Simulation summary

additional iridium atom in the amorphous Na2Si2O5 matrix, +3 charge state, Fermi level at the middle of the gap, averaged over supercells using the most stable site in each by DD-PBE0 on r2SCAN geometries (remark: not checked against measurements; a learned potential made the glass) => solution energy with a gas-phase Ir atom as reference -3.08 eV
dimolybdenum carbide (Mo2C) in Pbcn, no. 60, bound Cl–vacancy pair, with the vacancy on the Mo site,, Cl in a Mo vacancy surrounded by 3 Mo and 4 C, C host atoms displaced from ideal sites, vacancy creation included, Cl supplied from Cl2 gas, removed Mo to pure Mo by r2SCAN+rVV10 on rescaled r2SCAN geometries (remark: not checked against measurements) => solution energy without ZPE correction 3.27 eV, solution energy including r2SCAN zero-point energy 3.31 eV
densified glassy SiO2 with a single Ir interstitial, +3 charge state, Fermi level at the middle of the gap, averaged over supercells using the most stable site in each by HSE06 on r2SCAN geometries (remark: not checked against measurements; the glass is a bond-switching model) => solution energy with a gas-phase Ir atom as reference 2.91 eV
niobium disilicide (NbSi2) in P6_222, no. 180, Ge_{i} by PBEsol on r2SCAN geometries (remark: not checked against measurements; it pushes an atom of Si off its site) => E_sol(Ge) vs. bulk Ge 3.61 eV
W interstitial in hydrogenated amorphous silicon carbonitride (a-SiCN:H, 39 at.% H), +1 charge state, Fermi level at the middle of the gap, averaged over supercells using the most stable site in each by r2SCAN+rVV10 on r2SCAN geometries (remark: not checked against measurements; the glass is a bond-switching model) => E_sol vs. bulk W 4.49 eV, solution energy with a gas-phase W atom as reference -3.87 eV
ZrB2 in P6/mmm, Hf on Zr's site by PBEsol on r2SCAN geometries (remark: not checked against measurements; may not be converged with the cell's size) => Hf impurity formation energy, referenced to bulk Hf and bulk Zr 0.01 eV
trinickel silicide (Ni3Si) in Pm-3m, no. 221, Ge_{Ni}, chemical potentials bounded by the elemental phases or spontaneous vacancy formation, competing compounds not considered by RPBE on r2SCAN geometries (remark: not checked against measurements) => Ge impurity formation energy in the Ni-rich limit, referenced to bulk Ge 0.67 eV, Ge impurity formation energy in the Si-rich limit, referenced to bulk Ge 0.11 eV
nickel monoaluminide (NiAl) in Pm-3m, no. 221, vanadium-on-Ni substitution, chemical potentials bounded by the elemental phases or spontaneous vacancy formation, competing compounds not considered by PBEsol on r2SCAN geometries (remark: not checked against measurements) => V impurity formation energy in the Ni-rich limit, referenced to bulk V 1.88 eV, V impurity formation energy in the Al-rich limit, referenced to bulk V 0.76 eV
tungsten semicarbide (W2C) in P-31m, no. 162, Sb_{W}, chemical potentials bounded by the elemental phases or spontaneous vacancy formation, competing compounds not considered by RPBE on r2SCAN geometries (remark: not checked against measurements) => Sb impurity formation energy in the W-rich limit, referenced to bulk Sb 4.34 eV, Sb impurity formation energy in the C-rich limit, referenced to bulk Sb 4.29 eV
glassy La2Si2O7, one N2 molecule, lowest-energy interstitial site of one cell, centre 2.59 Å from the nearest pristine host atom, shortest contact with the host N···O 2.62 Å by r2SCAN on r2SCAN+rVV10 geometries (remark: not checked against measurements; a learned potential made the glass; a lower site may be missing) => insertion energy (from the gas phase, negative when bound) 0.43 eV
an extra Co atom in amorphous Y2Si2O7, charge +3, Fermi level at mid-gap, mean over cells' lowest sites by PBEsol on r2SCAN geometries (remark: not checked against measurements; a learned potential made the glass) => E_sol vs. bulk Co 3.90 eV, solution energy with a gas-phase Co atom as reference -1.92 eV
PtAl2 in Fm-3m, Co on Al's site by RPBE on r2SCAN geometries (remark: not checked against measurements) => Co impurity formation energy, referenced to bulk Co and bulk Al 1.66 eV